Simulation summary

Zr5O2N (C2/c), Cl_i
functional: LDA
difference in total cell magnetic moment (with minus without one interstitial Cl atom): 0.00 μ_B